| Crystal | Space group | Theory | Remark | Result | experiment |
|---|---|---|---|---|---|
| rock-salt MgS | Fm-3m | HSE06 | - | calculated direct gap Eg^dir 4.86 eV; mass density 2.67 g cm⁻³; energy relative to competing phases -801 meV/atom | density 2.68 g/cm³ (cubic, theoretical density) |
| yttrium oxycyanamide | P3̄m1 | HSE06 | - | calculated direct gap Eg^dir 5.21 eV | - |
| Sr₃Mo₂O₉ | R3̄c | HSE06 | - | calculated direct gap Eg^dir 4.27 eV | - |
| scheelite-type yttrium arsenate | - | HSE06 | - | calculated direct gap Eg^dir 6.18 eV; calculated band-gap energy (incl. SOC) 6.18 eV | - |
| Ti₃W₂O₁₂ | Pbcn | HSE06 | - | calculated direct gap Eg^dir 3.87 eV; calculated band-gap energy (incl. SOC) 3.75 eV; mass density 4.18 g cm⁻³; energy relative to competing phases 77 meV/atom | - |
| BaDyCuTe₃ | Cmcm | HSE06 | 4f levels left out | calculated direct gap Eg^dir 1.47 eV | - |
| MgBeSn2P4 | I-4 | B3LYP | - | calculated direct gap Eg^dir 2.17 eV; calculated band-gap energy (incl. SOC) 2.11 eV; mass density 3.56 g cm⁻³; energy relative to competing phases 41 meV/atom | - |
| Ba4Zr3S10 | I4/mmm | HSE06 | - | calculated direct gap Eg^dir 1.57 eV | - |